Experiment gives unstrained CdTe (F-43m) a band gap of 1.5 eV (bulk). With TASK, we obtain for cubic cadmium telluride (+2% biaxial strain parallel to (110)) a calculated band gap of 1.70 eV.

Calculations on triclinic Mg4Al3GaAs4O4 [P1] with optPBE-vdW yield a direction-averaged hole mass m_h (harmonic mean) of 1.245 m₀ and an energy relative to the composition-weighted average of MgGaAsO and MgAlAsO in their Pca21 forms of 0.449 meV/atom.

With DFT-HSE06, we obtain for monoclinic ZnCd3SeS2Te [Cm] a cell volume per atom of 27.2 Å^3/atom.

Calculations on monoclinic Ba2GeTe4 [P2_1/m] with DFT-HSE06 yield a volumetric mass density of 5.250 g cm⁻³, a mean nearest-neighbor separation of 2.840 Å, a lattice constant a of 7.752 Å, a unit cell dimension b of 7.695 Å, a cell length c of 9.574 Å and a β (conventional cell) of 108.2 °.